First-principles data

Task: estimate the Boltzmann transport with scattering in proportion to the density of states (r²SCAN's bands fitted to HSE06's, with spin-orbit coupling) result for NiHf₂S₄ [C2/m].
Answer: undoped Seebeck coefficient at 300 K (scattering rate proportional to the DOS) 2 uV/K, Seebeck coefficient α with DOS-proportional scattering at an n-type carrier density of 10²⁰ cm⁻³ and 300 K -11 uV/K and p-type Seebeck coefficient S (10²⁰ cm⁻³, 300 K, DOS-proportional scattering) 11 uV/K

Q: What does Boltzmann transport with scattering in proportion to the density of states (r²SCAN's bands fitted to HSE06's, with spin-orbit coupling) give for Ni₃Hf₇S₁₄ [P3̄] (temperature: 300, bands: hse06)?
A: The undoped Seebeck coefficient at 300 K (scattering rate proportional to the DOS) is -499 uV/K.

Task: estimate the Boltzmann transport with scattering in proportion to the density of states (r²SCAN's bands fitted to HSE06's, with spin-orbit coupling) result for LaScPd2Bi2 [R3m] (temperature: 300, bands: hse06).
Answer: undoped Seebeck coefficient at 300 K (scattering rate proportional to the DOS) 258 uV/K

Q: What does scattering in proportion to the density of states in r²SCAN with spin-orbit coupling give for HfMoTe₂SeS [P3̄m1] (temperature: 300)?
A: The undoped Seebeck coefficient at 300 K (scattering rate proportional to the DOS) is -71 uV/K.